Simulation summary

r2SCAN+rVV10 gives the band of the bend of NH bonded to three Ga (12 modes per cell) on GaN(10-10), with one F on each top Ga and one H on each top N (1.0 nm² cell) a harmonic wave number of the lowest-energy mode in the band of 968 cm^-1 and a harmonic wave number of the uppermost mode in the band of 1051 cm^-1.

RPBE predicts that a boron dopant on a carbon site in cubic TaC (remark: not checked against measurements) has an isotropic elastic dipole (positive for lattice expansion) of 3.6 eV.

transition-state theory on optB88-vdW//r2SCAN+rVV10 gives MoCl5 adsorbed on a full inhibitor layer of 3-hexyne (bound by hexyne → C6H9* + ½ H2; 2.8 per nm²), less one molecule per cell, on pristine (100) surface of TiN (1.78 nm² cell) (remark: not checked against measurements; its electronic state is in doubt; with estimated vibrations) a molecular desorption activation energy from the local Arrhenius slope at 400 °C of 4.69 eV, a base-10 logarithm of the rate constant for desorption of the intact molecule in s⁻¹ at 250 °C of -25.9, a base-10 logarithm of the rate constant for desorption of the intact molecule in s⁻¹ at 400 °C of -15.8 and a base-10 logarithm of the rate constant for desorption of the intact molecule in s⁻¹ at 550 °C of -9.4.

hybrid DFT (HSE06) gives a fluorine interstitial defect in rhombohedral Bi2Te3 (R-3m) a d_min(F–Bi), q = +1 of 2.25 angstrom.

r2SCAN ΔSCF predicts that an O atom (of a hydroxyl; neighbours Ga at 1.89 Å (which has 3 O), In at 2.13 Å (6 O); H at 1.008 Å; 1.01 Å from the defect) at an O vacancy holding two H (charge +2; as one H on metal and a hydroxyl; the missing O was bonded to 2 In, 1 Ga and 1 Zn; nearest metals Ga at 1.9 Å, Zn at 2.4 Å, In at 2.7 Å, In at 3.0 Å and In at 3.7 Å) in amorphous indium gallium zinc oxide with an atomic ratio of In:Ga:Zn = 3:2:1 (remark: a learned potential made the glass; without the cell's charged background, about 0.2 eV higher per unit of positive charge) has an O 1s chemical shift in binding energy, referenced to the average of all O sites in the defect-free film of 1.57 eV.

HSE06 (relaxed in HSE06) gives H_i defect in amorphous In-Zn oxide, cation ratio In:Zn = 5:1 (remark: a learned potential made the glass; not checked against measurements) a site-to-site spread (SD) of the lowest single-hop O–O proton transfer barrier, q = +1 of 0.28 eV.

transition-state theory on rev-vdW-DF2//r2SCAN+rVV10 predicts that the reaction Mo(MeCp)(CO)2(NO) → Mo(MeCp)(CO)(NO)* + CO (Mo(MeCp)(CO)2(NO) = dicarbonyl(methylcyclopentadienyl)(nitrosyl)molybdenum) at a full inhibitor layer of acetic acid (bound by AcOH + NH2* → C2H3O2* + NH3; 4.3 per nm²), less one molecule per cell, on a-Si3N4 surface bearing 4.3 NH2 groups and 4.3 NH groups per nm² (1.16 nm² cell, gas at 10 Pa) (remark: not checked against measurements; its edge-sharing tetrahedra may be unusually reactive; one patch of a glass that a learned potential made; the slab has a lower form; with estimated vibrations) has a log10 k_fwd (k_fwd in s⁻¹, adsorbed reactant) at 250 °C of -5.9.

r2SCAN+rVV10//rev-vdW-DF2 gives the reaction of adsorbed Al(CH3)3 with adsorbed MoCl5 to form adsorbed Al(CH3)3Cl and MoCl4 on Mo(321) (remark: this method puts whole depositions too far uphill) an energy change of the surface reaction, each species adsorbed on its own of 0.19 eV.

DFT (r2SCAN) predicts that In on Si's site next to interstitial Na in diamond cubic Si (Fd-3m) (charge 0) (remark: such values missed their lab check; one k-point can split like atoms by about 0.3 eV; the frozen core may make Si's shifts 10 to 20% too large) has an initial-state Si 2p BE shift vs. the perfect crystal (avg. of 3 atoms, 2.4 Å from defect center) of -0.37 eV, an initial-state Si 2p BE shift vs. the perfect crystal (avg. of 3 atoms, 3.2 Å from defect center) of 0.20 eV, an initial-state ΔE_B(Si 2p), defective minus perfect crystal, for a single atom 3.7 Å from the defect centre (lower signed value of 2 site types there) of -0.42 eV, a silicon 2p initial-state chemical shift in binding energy, referenced to the perfect lattice and averaged over the 3 atoms in the higher-valued of 2 distinct sets lying 3.7 Å from the centre of the defect of 0.19 eV, an initial-state Si 2p core-level binding energy shift relative to the pristine crystal for an atom 4.0 Å from the defect center of -0.07 eV and an initial-state Si 2p BE shift vs. the perfect crystal (avg. of 3 atoms, 4.8 Å from defect center) of -0.07 eV.

r2SCAN ΔSCF on r2SCAN+rVV10 geometries gives a Cl atom (in ClMoO2; bonded to Mo) of the adsorbed product of the step Si-H* + MoO2Cl2 → Si-MoO2Cl* + HCl on Si0.5Ge0.5(100)-(2×1), with one H on each dimer atom (coverage 0.82 per nm²) (remark: not checked against measurements; one random arrangement of the alloy; the product may have lower forms; less sure, as electrons probably drifted into a level that the hole pulls down) a Cl 2p3/2 core-electron binding energy shift (ΔCEBE) relative to Cl bound to Mo in an isolated MoO2Cl2 molecule of -2.77 eV and a final-state relaxation contribution to the Cl 2p3/2 chemical shift from chlorine bonded to molybdenum in the free MoO2Cl2 molecule of -2.02 eV.

rev-vdW-DF2 predicts that CH2OH adsorbed on Si-terminated PtSi(011) (axes b < a < c) has a closest C(ads)–Si(surf) contact of 1.93 angstrom, a longest C-H bond length in the adsorbate of 1.11 angstrom, a C–O bond distance in the adsorbate of 1.42 angstrom and an O–H bond distance in the adsorbate of 0.98 angstrom.

rev-vdW-DF2 on r2SCAN+rVV10 geometries gives the reaction Si-C + H2O → Si-OH + H-C of one molecule with one Si-C bond in amorphous hydrogenated silicon carbide (a-SiC:H) containing 42 at.% hydrogen (Si40C44H60 model) (lowest found in a search over such bonds) (remark: the same calculation in r2SCAN+rVV10 missed its lab check on reaction energies; the glass is a bond-switching model) a ΔE_r with respect to the isolated gas molecule and the empty glass host (exothermic if < 0) of -1.47 eV.

r2SCAN+rVV10 predicts that an unsupported 6-cation-layer (001) slab cleaved from ferroelectric o-ZrO2 (Pca21) (polar axis c, at +3% biaxial strain, with 1 × (OH⁻ added on the positive face and H⁺ added on the negative face) per 28 Å² cell) (remark: not checked against measurements) has an average M–O_2c bond length on the negative polar face of 2.02 angstrom, a mean Bader charge q_B of oxygen with 2 cation neighbours at the negatively polarised face of -1.23 e, an average M–O_3c bond length on the negative polar face of 2.21 angstrom, a mean Bader charge q_B of oxygen with 3 cation neighbours at the negatively polarised face of -1.35 e, an average M–O_4c bond length on the negative polar face of 2.21 angstrom and a mean Bader charge q_B of oxygen with 4 cation neighbours at the negatively polarised face of -1.34 e.

ωB97M-V//ωB97X-D3(BJ) predicts that the gas-phase dissociative electron attachment e⁻ + RuCp(allyl) → RuCp⁻ + allyl (remark: not checked against measurements; a ground state's spin is unsure) has a thermochemical threshold E_th(0 K) of 3.31 eV.

DFT (r2SCAN) predicts that a Ga atom (bonded to 4 O; 2.99 Å from the defect) at an O vacancy (charge +2; the missing O was bonded to 2 In and 1 Ga; nearest metals In at 2.5 Å, Ga at 3.0 Å, In at 3.0 Å, Zn at 3.1 Å and In at 3.3 Å) in low-density a-InGaZnO4 (ρ = 5.53 g/cm³) (remark: such values missed their lab check; a learned potential made the glass) has a ⁷¹Ga quadrupole coupling C_Q (eQV_zz/h) of -27.3 MHz and an electric field gradient asymmetry parameter of 0.64.

harmonic transition-state theory on r2SCAN+rVV10//rev-vdW-DF2 predicts that CH3C(C)CCH3* → CH3C(C)CCH2* + H* on Ru(0001) (remark: the same calculation in rev-vdW-DF2 missed its lab check on barriers) has a log10(k_1/s⁻¹), forward step, T = 200 °C of 10.2, a log10(k_1/s⁻¹), forward step, T = 300 °C of 10.7, a log10(k_1/s⁻¹), forward step, T = 400 °C of 11.1 and a log10 of the backward rate constant in site⁻¹ s⁻¹ at 300 °C and unit coverages of 7.1.

DD-PBE0 on HSE06 geometries predicts that a defect pair of a hydrogen interstitial defect and an arsenic-site vacancy in zinc blende GaAs (F-43m) (charge +1, spin 1/2, about Cs symmetry, nucleus: As with 4 Ga at 2.44 to 2.46 Å, 2.46 Å from the atom with the most spin) (remark: this charge is never the stable one; the isotropic part lacks core polarization) has an isotropic part of the ⁷⁵As hyperfine interaction of 99.2 MHz and an axial hyperfine interaction parameter b for ⁷⁵As (where A∥ = a + 2b) of 21.4 MHz.

DFT (r2SCAN) gives an α-In2Se3-type monolayer of Ga2Se3 (in a form with sixfold metals and the middle anion moved along a lattice vector, on its own relaxed lattice) (remark: not checked against measurements) an E − E_polar of 4.65 meV per 5-atom cell.

PBEsol on r2SCAN+rVV10 geometries predicts that a shorted metal/Al0.67Sc0.33N/metal structure ((0001)-oriented wurtzite film, Zr(0001) electrodes) (8 cation planes thick, ordered alloy with zigzag chains of the rarer cation, hcp Zr strained to fit the film, single domain) (remark: not checked against measurements; an interface reacted; a band edge may be pinned at the Fermi level) has an out-of-plane electric field in the film (negative when opposite to the polarization) of 0.3 MV/cm.

scalar-relativistic r2SCAN predicts that a pair of neutral Kr and Ru atoms in vacuum (lowest electronic state found, relative to the separate atoms) (remark: not checked against measurements) has a pair potential V(r) at r = 1.4 Å of 33.04 eV, a pair potential V(r) at r = 1.5 Å of 21.89 eV, a pair potential V(r) at r = 1.6 Å of 14.54 eV, a pair potential V(r) at r = 1.8 Å of 6.194 eV, a pair potential V(r) at r = 2 Å of 2.703 eV and a pair potential V(r) at r = 2.2 Å of 1.374 eV.

PBEsol on r2SCAN geometries gives Si substituted at the W position in non-crystalline W36Si14N50 (mean over sites) (remark: not checked against measurements; a learned potential made the glass; some hops don't start from their lowest state; some hops end in hardly any well; the glass settled further at some sites; some hops differ from the host atom's; sites were chosen for an easy hop of the host's atom) a vacancy-hop activation energy relative to W self-diffusion (migration barrier difference minus binding energy) of -0.96 eV.

r2SCAN with semicore states gives a Ga atom (bonded to 4 O at 1.85 to 1.97 Å) in amorphous gallium zinc oxide with an atomic Ga:Zn ratio of 5:1 (defect-free, quenched sample 1) (remark: such values missed their lab check; a learned potential made the glass; the sign means little, as η is near 1) a ⁷¹Ga quadrupole coupling C_Q (eQV_zz/h) of -17.8 MHz.

rev-vdW-DF2 predicts that the splitting of Al(CH3)Br* into AlBr* and CH3* on the Al3Ta(110) surface with aluminum as the outermost layer (remark: the saddle has no imaginary mode on a rigid slab) has a length of the breaking Al-C bond in the transition state of 4.12 angstrom, a net Bader charge of the adsorbate at the transition state of -0.98 e and a zero-point energy contribution to the forward activation barrier of -0.01 eV.

hybrid DFT (HSE06) gives VRh (P4/mmm) (r2SCAN structure) (remark: the lattice has imaginary phonons at 295 K in one or more functionals) a ballistic conductance per unit area across the (001) plane of 1.18 ×10¹⁵ S/m², a ballistic conductance per unit area across the (100) plane of 1.32 ×10¹⁵ S/m², a ballistic conductance per unit area across the (110) plane of 1.47 ×10¹⁵ S/m², a ballistic conductance per unit area across the (101) plane of 1.40 ×10¹⁵ S/m² and a ballistic conductance per unit area across the (111) plane of 1.49 ×10¹⁵ S/m².